According to transition-state theory on ωB97M-V//r²SCAN+rVV10, 1,2,4-triazole adsorbed on amorphous SiO2 with 4.1×10¹⁴ OH/cm² (1.45 nm² slab cell, gas phase at 10 Pa) (remark: not checked against measurements; one patch of a glass that a learned potential made; the slab has a lower form) has a log10(θ) at adsorption-desorption equilibrium for the intact molecule, 250 °C, reactions ignored of -1.7.

According to transition-state theory on optB88-vdW//r²SCAN+rVV10, MoCl5 adsorbed on a full inhibitor layer of phenol (bound by phenol + OH* → C6H5O* + H2O; 3.6 per nm²) on amorphous Al2O3 with 7.2×10¹⁴ OH/cm² (1.11 nm² slab cell, gas phase at 10 Pa) (remark: not checked against measurements; one patch of a glass that a learned potential made; the slab has a lower form; with estimated vibrations) has a log10(θ) at adsorption-desorption equilibrium for the intact molecule, 400 °C, reactions ignored of -7.1.

At the transition-state theory on optB88-vdW//r²SCAN+rVV10 level, (cyclopentadienyl)tris(dimethylamido)hafnium adsorbed on W(110) surface covered by half a monolayer of oxygen on triply coordinated sites in a (2×1) pattern (1.13 nm² slab cell, gas phase at 10 Pa) (remark: not checked against measurements; crowded by its periodic images) shows a log10(θ) at adsorption-desorption equilibrium for the intact molecule, 250 °C, reactions ignored of -4.9.

According to transition-state theory on rev-vdW-DF2//r²SCAN+rVV10, dicarbonyl(methylcyclopentadienyl)(nitrosyl)molybdenum adsorbed on amorphous Si3N4 with 4.3 NH2 and 4.3 NH per nm² (1.16 nm² cell, gas at 10 Pa) (remark: not checked against measurements; one patch of a glass that a learned potential made; the slab has a lower form) has a log10(θ) at adsorption-desorption equilibrium for the intact molecule, 250 °C, reactions ignored of -7.6.